First-principles data

1. Sc5MoN6 (C2/m): PET-OMat-S (machine-learned potential) volume per atom 11.1 Å^3/atom
2. BrCuO2 (R-3m), (11-20)-oriented surface, 4.7 Å thick film: GGA-PBEsol E_surf 0.53 J/m2
3. N4NbTi4 (I4/m), (100)-oriented surface, 13.3 Å thick film: r²SCAN E_vac − E_F 2.84 eV
4. ordered GaP0.25Sb0.75 (P-43m): GGA-PBEsol theoretical band gap 0.00 eV